| formula | symmetry | method | result |
|---|---|---|---|
| Y5Ir2Si | I4/mcm | DFT (r2SCAN) | formation energy from the elements -0.75 eV/atom |
| monoclinic Co2Al9 | P2_1/c | phonons alone in r²SCAN, at 300 K | mean free path of conduction electrons at 300 K with the r2SCAN meta-GGA 10.3 nm |